We ran transition-state theory on r²SCAN+rVV10 on MoO2Cl2 adsorbed on a full inhibitor layer of (dimethylamino)trimethylsilane (bound by SiMe3(NMe2) + H* → SiC3H9* + C2H7N; 2.5 per nm²), less one molecule per cell, on α-cristobalite SiO2(101) with 4.9 single silanols per nm² (1.63 nm² cell) (remark: not checked against measurements; with estimated vibrations) and found that its Arrhenius activation energy of molecular desorption (400 °C) is 0.77 eV, its log10 of the prefactor of molecular desorption in s⁻¹ (400 °C) is 18.1, its log10 of the rate constant of molecular desorption in s⁻¹ (250 °C) is 10.7 and its log10 of the rate constant of molecular desorption in s⁻¹ (400 °C) is 12.4.